Calculated properties

[MACE-MPA-0 (machine-learned potential)] Ir6Zr2B (Fm-3m), (111) slab, film 9.3 angstroms in thickness: γ_surf = 2.36 J m-2
[rVV10] Rh2CaSi2 (I4/mmm), (100) slab, film 6.1 angstroms in thickness: γ_surf = 1.72 J m-2